First-principles data

[r²SCAN+rVV10] Mg2Ge3O8 (P6_3mc): E_form = -2.2 eV per atom
[r²SCAN] half-Heusler LiZnN(1 1 0): surface energy per unit area = 1.2 J m⁻²
[r²SCAN] RbPO2NH (R-3): mass per unit volume = 3.16 g/cm³, formation energy with respect to competing phases = -39 meV atom⁻¹, cohesive energy of the solid = 4.50 eV per atom
[r²SCAN] Y6Bi17HfO36 (P1) (remark: the magnetic order is undecided): net magnetic moment μ = 0.0 Bohr magnetons per atom
[derived from HSE06, and from the study of self-trapping (r²SCAN, with the carrier's self-interaction removed), with any spin-orbit correction] MgGeTeO6 (P312): computed band gap (including any spin-orbit correction) minus the self-trapped electron level depth = 3.17 eV
[band alignment in G0W0 (on r²SCAN's bands)] double perovskite Ca3WO6(0 0 1) (remark: from the mean of two faces 1.0 eV apart; about 0.8 eV more on a face of like energy): IP (G0W0) = 6.97 eV, one-shot GW electron affinity at the most stable facet = 1.66 eV
[r²SCAN+rVV10] Hf3Te4 (P63/m): computed band gap = 0.0 eV
[r²SCAN] PtAu (P4/nmm): net magnetic moment μ = 0.0 Bohr magnetons per atom
[r²SCAN] PaAl3 (P63/mmc): E_form = -0.3 eV per atom
[r²SCAN] Sc3Ni2In3 (P-62m), (10-10) surface, no spin: work function Φ = 4.0 eV
[r²SCAN] HfTi4N4 (I4/m), S interstitial defect (S_i): interstitial sulfur binding energy = 0.60 eV, volume change on inserting one S atom = 10.4 Å^3, S-induced change in net cell magnetic moment (one atom added) = 0.00 Bohr magnetons
[r²SCAN+rVV10] MgHgZn2S4 (I-42m): volume per atom = 22 Å^3/atom